First-principles data

- ordered K$_{0.6}$Na$_{0.4}$Cl in No. 71, (010) facet, 9.1 Å thick film: MACE-MPA-0+D3(BJ) (machine-learned potential) surface energy 0.24 J/m^2
- Ti$_{2}$CN in No. 166, (11$\bar{2}$0) facet, 6.0 Å thick film: PBEsol workfunction 3.39 eV
- Ga$_{2}$LiNaTe$_{4}$ in No. 82: PET-MAD-S 1.6 (machine-learned potential) G$_{H}$ 10.29 GPa, Young's modulus (Voigt–Reuss–Hill average) 27.39 GPa, maximum phonon frequency at Γ (simulation cell) 261.9 cm^-1, Hill-averaged Poisson ratio 0.331, polycrystalline longitudinal sound velocity 3.049 km s⁻¹, v$_{t}$ (polycrystal) 1.534 km s⁻¹
- TiZr$_{3}$Sr$_{4}$O$_{12}$ in No. 229: PBE volumetric mass density 5.144 g cm⁻³, mean NN distance 2.207 angstrom, unit cell dimension a 8.232 angstrom, mean bond length at the Ti site for 6-fold coordination 1.996 angstrom, mean bond length at the Zr site for 6-fold coordination 2.079 angstrom
- rutile HfO2 in P42/mnm: vdW-DF-C09 calculated VBM–CBM gap 3.68 eV; vs experiment: HfO2 (phase not stated): band gap 5.6 eV
- CdBe4Au3 in R3, Zn substituting for Be (13-fold site), 6.25% Zn: PBE density of states within about 0.4 eV of the Fermi energy 0.211 states/eV per atom
- zinc germanium dinitride in No. 160: PBE unit cell dimension a 3.221 angstrom, cell parameter along the c axis 15.96 angstrom, volumetric mass density 5.768 g cm⁻³, mean NN distance 1.891 angstrom, smallest interatomic separation 1.795 angstrom
- zinc-blende MgSe in F-43m, (110) surface, 10.5 Å film: HSE06@PBE calculated VBM–CBM gap 3.65 eV; vs experiment: bulk MgSe (zinc blende, F-43m): band gap 4.05 eV (300 K)
- AlInS$_{3}$ in No. 194, (10$\bar{1}$0) facet, 10.2 Å thick film: PBEsol (remark: doubtful: it includes the strain energy of another functional's geometry) surface energy 0.43 J/m^2
- ordered PtSe$_{0.25}$S$_{1.75}$ in No. 156, atomically thin sheet, 2L: PBE+D3(BJ) calculated smallest valence-to-conduction band gap at the same k-point 1.052 eV
- Mg3P2 in Pn-3m, (111) surface, 13.8 Å film: PW91 (remark: doubtful: it includes the strain energy of another functional's geometry) surface energy 0.39 J/m^2
- CaMgF4 in P4/mmm: PBE average volume per atom 12.2 Å^3/atom
- InHg$_{2}$AgY$_{4}$ in No. 166, (11$\bar{2}$0) facet, 7.8 Å thick film: r²SCAN+rVV10 density of states within about 0.2 eV of the Fermi energy 0.881 states/eV per atom
- B20 manganese monogermanide, (001) facet, 9.5 Å thick film: PBE magnetic moment per atom 1.11 μ_B/atom
- AgNa$_{4}$Cl$_{5}$ in No. 71, S substituting for Cl (S$_{Cl}$) (site 2 of 3), 1 out of 15: PBE substitutional energy 2.33 eV
- MgZn2O3 in Pmm2, N substituting for O (site 4 of 4), 1 in 24: PBE net spin magnetic moment per cell 1 μ_B, maximum site-projected spin moment 0.506 μ_B